Calculated properties

* amorphous In₂O₃, In atom (with a share of the trapped electrons; neighbours O at 2.07, 2.12, 2.17 and 2.50 Å; nearest metal In at 2.89 Å; 1.9 Å from the defect) at an O vacancy with one H 3.3 Å away (charge -1; as H on metal; the missing O was bonded to 3 In; the metals nearest to the vacant site are In at 1.4 Å, In at 1.9 Å, In at 2.3 Å, In at 3.1 Å and In at 3.8 Å): r²SCAN (remark: a learned potential made the glass; metals trap two of the electrons, and in HSE06 such forms are almost never as stable as charge +1) gain of s electrons in the atom's sphere (relative to the same atom without the defect) 0.09
* uncovered (111) face of copper, surface Cu atom (bonded to 9 Cu, and to C and Co of the adsorbate; 0.1 Å above the adsorbate-free surface's top heavy atom; one of 5 alike) beside intact adsorbed dicobalt hexacarbonyl tert-butylacetylene, at a coverage of 0.67/nm²: RPBE ΔSCF on r²SCAN+rVV10 geometries (remark: its lab check passed, but had no case like this; partly dissociated, with a bond stretched by over 18%) core-level Cu 2p3/2 binding energy (from the Fermi level, calibrated to one measured line) 932.94 eV, core-level Cu 2p3/2 binding-energy shift (relative to the substrate's own line) 0.13 eV
* missing oxygen atom with 2 added hydrogen atoms near the Si(001)/HfO₂ interface, located 1.1 Å into the amorphous HfO₂ film from interface 1, the upper (001) silicon surface: r²SCAN (remark: one site in one model; this method missed its lab check) O-H bond length (charge state +2) 0.970 Å, harmonic O-H stretch wavenumber (charge state +2) 3633 cm-1, anharmonic O-H stretch wavenumber (charge state +2) 3409 cm-1, harmonic O-D stretch wavenumber (charge state +2) 2645 cm-1, anharmonic O-D stretch wavenumber (charge state +2) 2527 cm-1
* clean monoclinic ZrO₂(1̄11) surface, Cl atom (in Cl2P; bonded to P, and to Zr of the surface; one of 2 alike) of reacted PCl3 (split into Cl2P (on O and Zr) and Cl (on Zr)), at a coverage of 0.75/nm²: r²SCAN ΔSCF on r²SCAN+rVV10 geometries (remark: not checked against measurements; other products may be lower) core-level Cl 2p3/2 binding-energy shift (relative to Cl bonded to P in gaseous PCl3) -1.70 eV, initial-state part of the Cl 2p3/2 shift (relative to Cl bonded to P in gaseous PCl3) -0.21 eV, final-state (screening) part of the Cl 2p3/2 shift (relative to Cl bonded to P in gaseous PCl3) -1.49 eV
* AlCl dissociation (AlCl* → Al* + Cl*) on RhAl(110), Al/Rh terminated, at a P precoverage of 7.9 per nm², slab area 1.01 × 10⁻¹⁴ cm² per cell: rev-vdW-DF2 (remark: this method missed its lab check on clean surfaces' barriers; the surface itself rearranges; the layer rearranges into a lower form than its reference; the layer has a lower arrangement that the search missed; the barrier may be too high, as the path starts above the reactants' lowest state; counts from the reactant's rearranged layer; the top may be too high, as its layer is in a higher form than the reactant's; the search may have missed a lower arrangement of the layer) activation barrier from the adsorbed reactant 1.96 eV
* reaction Ti(CH3)Cl3* → Ti(CH2)Cl3* + H* on Al-terminated γ-TiAl(110) precovered with 8.8 Cl per nm², slab area 1.37 × 10⁻¹⁴ cm² per cell: harmonic transition-state theory on r²SCAN+rVV10//rev-vdW-DF2 (remark: the same calculation in rev-vdW-DF2 missed its lab check on clean surfaces' barriers; the surface itself rearranges; the layer rearranges into a lower form than its reference; an adsorbed state may be short-lived; the layer has a lower arrangement that the search missed; counts from the reactant's rearranged layer; the search may have missed a lower arrangement of the layer; may include a further rebuilding of the surface; the layer is metastable; the slab's lower magnetic state isn't used; may be too fast, as any rise to the separated fragments isn't counted) log10 of the forward rate constant in s⁻¹ (200 °C) -0.1, log10 of the forward rate constant in s⁻¹ (300 °C) 2.0, log10 of the forward rate constant in s⁻¹ (400 °C) 3.5
* surface step CH₃CH* + O* → CH₃C* + OH* on the (100) face of rhodium: harmonic transition-state theory on rev-vdW-DF2 (remark: this method missed its lab check on barriers) log10 of the forward rate constant in s⁻¹ (200 °C, per site at unit coverages) 6.2, log10 of the forward rate constant in s⁻¹ (300 °C, per site at unit coverages) 7.3, log10 of the forward rate constant in s⁻¹ (400 °C, per site at unit coverages) 8.0, log10 of the backward rate constant in s⁻¹ (300 °C, per site at unit coverages) 0.3
* bare Ir(111), ordered monolayer of the carboxylic acid C12H22O2 (R-COOH → RCOO* + ½ H2, R = undec-10-enyl), 3.93 molecules per nm², 1 per cell: optB88-vdW on rev-vdW-DF2 geometries (remark: not checked against measurements; noisy by about 0.05 eV) work function of the uncoated surface 5.77 eV
* reactant complex of the gas-phase protolysis MoH2(EtCp)2 + HI → MoH(EtCp)2I + H2, S = 0: PBE0-D3(BJ)//ωB97X-D3(BJ) (remark: not checked against measurements) enthalpy at 298 K relative to the separated reactants -41.2 kJ/mol
* transition state of the gas-phase ligand exchange Sb(N(CH3)2)3 + Al(CH3)3 → Sb(N(CH3)2)2(CH3) + Al(N(CH3)2)(CH3)2, on the singlet potential energy surface: ωB97X-D3(BJ) Sb-N distance (breaking bond) 2.33 Å, Sb-N Mayer bond order (breaking bond) 0.44, Al-C distance (breaking bond) 2.08 Å, Al-C Mayer bond order (breaking bond) 0.74, Sb-C distance (forming bond) 2.69 Å, Sb-C Mayer bond order (forming bond) 0.35
* gaseous InC9H23N2O, the monomer of In2(C7H17N2O)2(Me)4 (C7H17N2O has SMILES CN(C)CC([O-])CN(C)C), from the crystal with space group P-1, 1 formula unit per primitive cell, an ordered model of a disordered crystal: rev-vdW-DF2 dipole moment 3.94 D
* formation of WO(HCOO)(OH)Cl₂ from WO₂Cl₂ and HCOOH via gas-phase addition: PW6B95-D3(BJ)//ωB97X-D3(BJ) (remark: not checked against measurements) reaction enthalpy at 298 K -46.3 kJ/mol
* the aqueous oxidation of the Si-Ge bond of Si(GeH3)(OH)2-GeH3 (a cluster model of SiGe) by H2O2, 1 further explicit water, etchant at 1 mol/L, multistep oxidation: ωB97M-V/C-PCM//B3LYP-D4 (remark: this method missed its lab check) Gibbs energy of the reactant complex relative to the separated reactants (25 °C) 24.4 kJ/mol, Gibbs energy of the first transition state relative to the separated reactants (Si-O forms and 2 H transfers, 25 °C) 106.5 kJ/mol, Gibbs energy of the intermediate relative to the separated reactants (adduct, 25 °C) 67.3 kJ/mol, Gibbs energy of the second transition state relative to the separated reactants (Ge-O forms, Si-Ge breaks, O-O breaks and H transfer, 25 °C) 83.1 kJ/mol, Gibbs energy of the product complex relative to the separated reactants (25 °C) -456.6 kJ/mol
* substitutional chlorine impurity (Cl_O) in an amorphous oxide of In and Zn in the atomic ratio 1:2: DD-PBE0 (remark: a learned potential made the glass; not checked against measurements; a lower hop is often missed; one hop doesn't show how mobile it is) standard deviation over sites of the lowest single-hop barrier (charge +1, Cl moves to another place) 0.74 eV
* a single Ag adatom at an A step (with a square microfacet) of Ru(0001): GGA-PBEsol (remark: the same calculation in r2SCAN+rVV10 missed its lab check on metal adatoms) adsorption energy at the step's foot, from the free atom (negative if bound) -3.553 eV
* parallel two-layer stack with PtSe₂ (AbC) below and MgCl₂ (BcA) above, stacking sequence read from the bottom up, capital letters denote anions, lattice-matched by strain: LDA (remark: not checked against measurements) valence band maximum relative to the vacuum above -5.655 eV, conduction band minimum relative to the vacuum above -4.315 eV
* (Ca, Sn) co-doped layered hexagonal GaN with 12.5% Ca and 12.5% Sn on the cation sites, layers held flat, zero stress, one Ga₃₆Ca₆Sn₆N₄₈ special quasirandom structure (SQS): r²SCAN+rVV10 (remark: not checked against measurements) energy relative to the wurtzite phase 345.5 meV per formula unit
* gaseous ZrPhCl3, name: trichloro(phenyl)zirconium: binary-encounter-Bethe (BEB) theory on G0W0 levels//ωB97X-D3(BJ) (remark: not checked against measurements) electron-impact ionization rate coefficient (Maxwellian electrons, kT = 2 eV) 7.1e-16 m³/s, electron-impact ionization rate coefficient (Maxwellian electrons, kT = 3 eV) 6e-15 m³/s, electron-impact ionization rate coefficient (Maxwellian electrons, kT = 5 eV) 4e-14 m³/s, electron-impact ionization rate coefficient (Maxwellian electrons, kT = 10 eV) 2e-13 m³/s
* oxygen interstitial near the heterointerface of an amorphous HfO₂ film on amorphous InGaZnO₄, 3.8 Å into the amorphous HfO2 from interface 1, bonded to 3 Hf at charge +2, bonded to 1 Ga + 2 Hf + 1 In at charge -2, Fermi level at the VBM of amorphous InGaZnO4, against O2 molecules: HISS (remark: one site in one model; its depth differs with its charge; not checked against measurements) formation energy (charge -2) 5.70 eV
* amorphous mixed oxide of indium, gallium and zinc in the atomic proportions 2:3:1, O atom (bonded to 2 In and 1 Zn at 1.95 to 2.08 Å), quenched structure 7, no defects: LAK on r²SCAN geometries (remark: such values missed their lab check; a learned potential made the glass) quadrupole coupling C_Q of ¹⁷O 4.83 MHz
* HCOOH* → CHOH* + O* on Mo(321) precovered with 3.0 (CH₃)₃CN/nm², slab area 1.67 × 10⁻¹⁴ cm² per cell: rev-vdW-DF2 (remark: not checked against measurements; the layer rearranges into a lower form than its reference; the layer has a lower arrangement that the search missed; the search may have missed a lower arrangement of the layer) reaction energy (each species adsorbed separately) -1.20 eV
* gas-phase protolysis Rh(C2H4)2(acac) + PH3 → Rh(C2H4)2(PH2) + Hacac, Hacac: acetylacetone (enol), acac: acetylacetonate: PW6B95-D3(BJ)//ωB97X-D3(BJ) (remark: the same calculation in ωB97M-V missed its lab check on transition metals' reaction enthalpies) reaction enthalpy at 298 K 74.6 kJ/mol
* ferroelectric Pca2_1 HfO₂(001) film sandwiched between Rh(111) electrodes under short-circuit conditions, single-domain film of 8 cation layers, sharp interfaces, fcc Rh electrodes strained to the film lattice, P relative to cubic fluorite: r²SCAN+rVV10 (remark: the same calculation in HSE06 missed its lab check; the electrode is strained by up to 5.8%) hole barrier (interface that the polarization points toward) 1.86 eV
* amorphous In-Ga mixed oxide with a molar In-to-Ga ratio of 2:1, O atom (bonded to 1 In and 2 Ga; 2.31 Å from the defect) at an O vacancy (charge +2; the missing O was bonded to 3 In and 1 Ga; nearest metals In at 2.4 Å, Ga at 2.5 Å, In at 2.5 Å, In at 2.6 Å and Ga at 3.3 Å): r²SCAN (remark: such values missed their lab check; a learned potential made the glass; includes a lasting rearrangement of the glass; the sign means little, as η is near 1) quadrupole coupling C_Q of ¹⁷O 3.87 MHz, field-gradient asymmetry η 0.98